Computed values

r2SCAN shifted to the HSE06 gap run on IrPTe in Pca2₁ finished: index of refraction along a at a wavelength of 589 nm = 4.55, refractive index along the b axis at 589 nm = 5.02, refractive index at 589 nm for light polarized along c = 4.45
r2SCAN shifted to the HSE06 gap run on Y2Si2O7 in Pnma finished: index of refraction along a at a wavelength of 589 nm = 1.74, refractive index along the b axis at 589 nm = 1.75, refractive index at 589 nm for light polarized along c = 1.74; vs expt.: Y2Si2O7 (phase not stated): refractive index = 1.731 (at 589 nm, least principal value), refractive index = 1.744 (at 589 nm, greatest principal value)
r2SCAN+rVV10 shifted to the HSE06 gap run on C3HClS3 in P21/c finished: 589 nm refractive index along an indicatrix axis inclined at 21° to a = 1.87, refractive index along the b axis at 589 nm = 2.41, refractive index at 27° from [001] at a wavelength of 589 nm = 2.47
r2SCAN+rVV10 shifted to the HSE06 gap run on Rb₂NbCl₆ (rubidium niobium chloride) in I4/mmm finished: ordinary index no at 589 nm (E ⊥ c) = 1.86, refractive index at 589 nm for light polarized along c = 1.91
r2SCAN shifted to the HSE06 gap run on BaLa2H8 in Immm finished: index of refraction along a at a wavelength of 589 nm = 2.57, refractive index along the b axis at 589 nm = 2.67, refractive index at 589 nm for light polarized along c = 2.52
r2SCAN shifted to the HSE06 gap run on Ac2N2Se in C2/c finished: refractive index (589 nm, nearly ⊥ bc plane) = 2.83, refractive index along the b axis at 589 nm = 2.87, refractive index at 7° from [001] at a wavelength of 589 nm = 3.00
r2SCAN shifted to the HSE06 gap run on CuZn₂TeO₆ in P2₁/c finished: refractive index at 8° from [001] at a wavelength of 589 nm = 1.98, refractive index (589 nm, nearly ⊥ bc plane) = 2.12, refractive index along the b axis at 589 nm = 2.13
r2SCAN shifted to the HSE06 gap run on KLiPbF₆ (potassium lithium lead fluoride) in P3̄1c finished: ordinary index no at 589 nm (E ⊥ c) = 1.48, refractive index at 589 nm for light polarized along c = 1.45
r2SCAN shifted to the HSE06 gap run on Cs3K2TcO6 in C2/m finished: refractive index along the b axis at 589 nm = 2.23, 589 nm refractive index along an indicatrix axis inclined at 7° to a = 2.24, refractive index at 589 nm approximately along c* = 2.39
r2SCAN+rVV10 shifted to the HSE06 gap run on C₈H₁₆N₆S₂ in C2/c finished: refractive index at 29° from [001] at a wavelength of 589 nm = 1.68, refractive index along the b axis at 589 nm = 1.77, 589 nm refractive index along an indicatrix axis inclined at 13° to a = 1.98
r2SCAN+rVV10 shifted to the HSE06 gap run on InGaTe3 in Cc finished: refractive index at 34° from [001] at a wavelength of 589 nm = 3.70, refractive index along the b axis at 589 nm = 3.67, 589 nm refractive index along an indicatrix axis inclined at 54° to a = 4.04
r2SCAN shifted to the HSE06 gap + SOC run on CdPuO4(OH)2 in P1 finished: n (λ = 589 nm, E at 61° to b) = 1.96, n (λ = 589 nm, E at 29° to b) = 2.32, refractive index at 42° from [001] at a wavelength of 589 nm = 2.47
r2SCAN shifted to the HSE06 gap run on K₂TiSnO₄ (potassium titanium tin oxide) in Pmmn finished: index of refraction along a at a wavelength of 589 nm = 1.99, refractive index along the b axis at 589 nm = 2.07, refractive index at 589 nm for light polarized along c = 1.93
r2SCAN shifted to the HSE06 gap run on RbAcPdO₃ (rubidium actinium palladium oxide) in C2/m finished: refractive index at 3° from [001] at a wavelength of 589 nm = 2.00, refractive index (589 nm, nearly ⊥ bc plane) = 2.27, refractive index along the b axis at 589 nm = 2.40
r2SCAN shifted to the HSE06 gap run on TlY(CO₃)₂ in C2/c finished: refractive index at 20° from [001] at a wavelength of 589 nm = 1.75, refractive index along the b axis at 589 nm = 1.84, 589 nm refractive index along an indicatrix axis inclined at 41° to a = 1.88
r2SCAN shifted to the HSE06 gap run on Na3ErV2O8 in P21/c finished: 589 nm refractive index along an indicatrix axis inclined at 46° to a = 1.89, refractive index along the b axis at 589 nm = 1.90, refractive index at 11° from [001] at a wavelength of 589 nm = 1.91